Computed values

Compound	Symmetry	Case	Theory	Result
Sc2IrPt	Cmmm	neutral Pt vacancy, 32-atom cell	r2SCAN+SOC	electronic density of states near the Fermi level (within about 0.4 eV) 0.433 states/eV per atom
Al5Ti4	I4/mmm, tetragonal	neutral Al vacancy (next to 6 Al and 6 Ti), supercell size: 27 atoms	r2SCAN meta-GGA	electronic density of states near the Fermi level (within about 0.4 eV) 0.738 states/eV per atom
Ge3Ir4SiY2	P-4m2, tetragonal	neutral Y vacancy, supercell size: 40 atoms	DFT (PBEsol)	electronic density of states near the Fermi level (within about 0.4 eV) 0.505 states/eV per atom
Ag2Pt3	P1, triclinic	substitutional Li impurity at the Ag site (site 3 of 4), site fraction 1/12	r2SCAN+rVV10	electronic density of states near the Fermi level (within about 0.4 eV) 0.765 states/eV per atom
B4Cr	Immm, orthorhombic	substitutional N impurity at the B site, site fraction 1/24	DFT-LDA	electronic density of states near the Fermi level (within about 0.4 eV) 0.146 states/eV per atom
Ba8Sb5Te	I-4	-	DFT (PBEsol)	electronic density of states near the Fermi level (within about 0.4 eV) 0.721 states/eV per atom
RuO2	Pa-3	Ag substituting for Ru, 1 in 8	LAK	electronic density of states near the Fermi level (within about 0.4 eV) 0.548 states/eV per atom
Y8ZnP3Te4	R-3m	As substituting for P, 1 in 6	DFT (PBEsol)	electronic density of states near the Fermi level (within about 0.4 eV) 0.440 states/eV per atom
Cu2Ge4VZr	P4mm, tetragonal	substitutional Ga impurity at the Ge site (next to 4 Cu and 4 V), site fraction 1/16	r2SCAN meta-GGA	electronic density of states near the Fermi level (within about 0.4 eV) 0.322 states/eV per atom
PPd3Sr	Pm, monoclinic	-	r2SCAN meta-GGA	electronic density of states near the Fermi level (within about 0.4 eV) 0.369 states/eV per atom
IrNiScTi	F-43m, cubic	substitutional Pt impurity at the Ni site, site fraction 1/8	HSE06 hybrid DFT	electronic density of states near the Fermi level (within about 0.4 eV) 0.572 states/eV per atom
SeSiY2	P4/mmm, tetragonal	neutral Si vacancy, supercell size: 32 atoms	HISS	electronic density of states near the Fermi level (within about 0.4 eV) 0.219 states/eV per atom
Zr2Cu2P3	P-1	neutral Cu vacancy (6-fold site), 28-atom cell	r2SCAN meta-GGA	electronic density of states near the Fermi level (within about 0.4 eV) 0.333 states/eV per atom
AlB2-type B2Mn	-	substitutional Zn impurity at the Mn site, site fraction 1/8	DFT (PBEsol)	electronic density of states near the Fermi level (within about 0.4 eV) 0.303 states/eV per atom; spin polarisation of the electronic states near the Fermi level 12.46 %; total magnetization of the cell 3.857 Bohr magnetons; highest spin moment of any atom 2.412 Bohr magnetons
β-CuSe	-	substitutional I impurity at the Se site (4-fold site), site fraction 1/18	DFT (PBEsol)	electronic density of states near the Fermi level (within about 0.4 eV) 0.380 states/eV per atom
LaNi2Pt2Ga6	Amm2	-	HSE06 hybrid DFT	electronic density of states near the Fermi level (within about 0.4 eV) 0.304 states/eV per atom